First-principles data

When zincblende indium nitride is calculated with r²SCAN, the shear modulus is 54.8 GPa, the Young's modulus is 145 GPa, the Poisson ratio is 0.33, the density is 6.85 g/cm³, the hydrostatic bulk modulus is 139 GPa and the universal anisotropy index is 1.5. As measured, InN (F-43m) has a density of 6.97 g/cm³ (cubic, X-ray). As measured, InN (wurtzite, P63mc) has a bulk modulus of 125.5 GPa (X-ray diffraction).
When BiGeS3Tl [P2_1/m, no. 11] is calculated with r²SCAN+rVV10, the mean Bader basin volume (Tl) is 30.2 Å³, the mean Bader basin volume (Bi) is 21.3 Å³, the mean Bader basin volume (Ge) is 17.4 Å³ and the mean Bader basin volume (S) is 29.0 Å³.
When Cs2NiGeBr6 [Fm-3m] is calculated with r²SCAN+U+rVV10, the electron density of states mass is 3.9 m_e, the effective density of conduction states at 300 K is 1.9e+20 per cm³, the distance to the next conduction band of its spin is 0.00 eV, the hole mass is 0.66 m_e, the hole density of states mass is 1.4 m_e and the effective density of valence states at 300 K is 4.2e+19 per cm³.
We ran r²SCAN+U+rVV10 on Br4FeI3 [Imm2, no. 44] and found that its electron effective mass is 4.80 m_e.